At the HSE06 level, monoclinic Ac3LuO6 (actinium lutetium oxide) (space group Cm) (remark: doubtful) shows a hole eff. mass (directional harmonic avg.) of 2.208 m₀.
At the PBEsol level, rhombohedral B3 Ga4 P7 (space group R3m) shows a hole eff. mass (directional harmonic avg.) of 0.256 m₀, a Voigt–Reuss–Hill shear modulus of 72.78 GPa, a Young's modulus (Voigt–Reuss–Hill average) of 177.8 GPa, a stiffness matrix element C11 of 197.5 GPa and a stiffness matrix element C12 of 53.05 GPa.
According to r²SCAN, rhombohedral Cs1 K2 Rb1 Sb2 Zn1 (space group R3m) has a hole eff. mass (directional harmonic avg.) of 1.460 m₀.
At the r²SCAN level, rhombohedral Al1 B4 N5 (space group R3m) shows a hole eff. mass (directional harmonic avg.) of 0.931 m₀.
According to r²SCAN, cubic Rb3NbSe4 (rubidium niobium selenide) (space group I-43m) has a hole eff. mass (directional harmonic avg.) of 1.278 m₀.
According to r²SCAN, rhombohedral Al7 P2 Sb5 (space group R3m) has a hole eff. mass (directional harmonic avg.) of 0.271 m₀.
According to PBEsol, AgAlCl3Br (space group P1) (remark: doubtful) has a hole eff. mass (directional harmonic avg.) of 2.461 m₀.
According to r²SCAN, tetragonal ordered CdS0.6Te0.4 (space group I-4m2) has a hole eff. mass (directional harmonic avg.) of 0.298 m₀.
At the r²SCAN level, hexagonal Ba2SrCl6 (barium strontium chloride) (space group P-62m) shows a hole eff. mass (directional harmonic avg.) of 1.283 m₀.
According to r²SCAN, ScIn2GaO6 (space group P-6m2) (remark: doubtful) has a hole eff. mass (directional harmonic avg.) of 1.790 m₀.
According to SCAN+rVV10, Ca2CdSeO6 (space group R-3) (remark: doubtful) has a hole eff. mass (directional harmonic avg.) of 2.533 m₀.
According to TASK, RbNaLi2Te2 (space group P4mm) (remark: doubtful) has a hole eff. mass (directional harmonic avg.) of 0.909 m₀.
According to PBEsol, tetragonal Ag1 Ga4 In1 S4 Se4 (space group P-42m) has a hole eff. mass (directional harmonic avg.) of 0.746 m₀, a Voigt–Reuss–Hill shear modulus of 18.58 GPa, a Young's modulus (Voigt–Reuss–Hill average) of 48.19 GPa, a stiffness matrix element C11 of 63.46 GPa, a stiffness matrix element C12 of 45.88 GPa and a stiffness matrix element C13 of 26.10 GPa.
At the r²SCAN level, Ag2CdSiSSe3 (space group Cm) (remark: doubtful) shows a hole eff. mass (directional harmonic avg.) of 0.746 m₀.
At the N12 level, Hf2SnS4Se2 (space group Cm) shows a hole eff. mass (directional harmonic avg.) of 0.502 m₀.
At the vdW-DF-cx level, monoclinic ordered FrLiHgTe1.5Se0.5 (space group C2) shows a hole eff. mass (directional harmonic avg.) of 0.324 m₀.